Computed values

| Crystal | Symmetry | Case | observed | Theory | Remark | Result |
|---|---|---|---|---|---|---|
| AlNaSe2 | C2/c, monoclinic | (001) in-plane biaxial strain of +0.8% | - | HSE06 | without LO-TO splitting | highest zone-center phonon 429 cm⁻¹ |
| Al3CuRu2 | P3m1, trigonal | - | - | rMS-RPBEl | - | density of states within about 0.2 eV of the Fermi level 0.559 states/eV per atom |
| Ag2SrSiS4 | I222, orthorhombic | - | - | HSE06 | - | volume 22 Å³ per atom |
| Al4Ru5Ti | P4/mmm, tetragonal | - | - | PBEsol | without LO-TO splitting | highest zone-center phonon 353 cm⁻¹ |
| Li | Im-3m | - | band gap = 0 eV (bcc, a metal, no gap) | OFR2 | - | theoretical band gap 0.0 eV |
| In4NAs3 | R3m | -0.8% biaxial strain in the (0001) plane | - | GFN1-xTB (tight binding) | - | energy relative to the unstrained cell 0.920 meV/atom; mean in-plane stress, positive in tension -0.634 GPa |
| Al2Ga4AsP5 | Cm, monoclinic | - | - | r2SCAN | - | mean electronic relative permittivity 8.787; long-wavelength refractive index (mean over directions) 2.964 |
| Cd3ZnS4 | P6_3mc, hexagonal | - | - | mBEEF | - | theoretical band gap 2.1 eV |
| AuCuCl6 | R-3 | - | - | PBEsol | - | elastic constant C44 19.13 GPa; Poisson's ratio (Hill average) 0.268; longitudinal speed of sound in a polycrystal 3.149 km/s; transverse speed of sound in a polycrystal 1.772 km/s; elastic Debye temperature 210.0 K |
| Zn4CdSe4Te | R3m, rhombohedral | - | - | LDA | doubtful: it includes the strain energy of another functional's geometry | formation energy -0.6 eV per atom |
| manganese monosulfide | Cmc2_1, orthorhombic | - | MnS (α, Fm-3m): ordered moment = 5 μB (for Mn, 4.2 K) | HSE06 | - | largest spin moment on one atom 4.327 μB |
| Ti2HfGeO8 | Cmmm, orthorhombic | - | - | LDA | - | volume 10 Å³ per atom |